potassium thorium zirconium arsenide (KTh2ZrAs4) (space group R-3m, No. 166) was studied in DFT (r2SCAN), where its formation enthalpy equals -1.28 eV/atom.